First-principles data

Q: What does r²SCAN give for α-aluminum oxide?
A: The stabilisation energy of the self-trapped hole relative to the delocalised hole is 0.805 eV and the single-particle level of the hole polaron measured from the VBM is 2.33 eV.